[HSE] K2NiF4-type K₂FeF₄: net magnetization = 0.00 μB per atom
[r²SCAN] BePO₃F [P1, no. 1]: net magnetization = 0.00 μB per atom
[r²SCAN+rVV10] CdZnBe₂Te₄ [I4̄2m, no. 121]: net magnetization = 0.00 μB per atom
[vdW-DF3-opt2] HoPd₃Au₃Hg [R3̄m, no. 166] (remark: 4f moments left out): net magnetization = 0.00 μB per atom
[r²SCAN] Sr₄Hg₃Tl [P4/mmm, no. 123]: net magnetization = 0.00 μB per atom
[r²SCAN+rVV10] ZrSnF₆ [Cmme, no. 67]: net magnetization = 0.00 μB per atom
[r²SCANh] SrAcCuH6 [I4mm]: net magnetization = 0.00 μB per atom
[GGA-PBE] TlSr2I5 [I4cm]: net magnetization = 0.00 μB per atom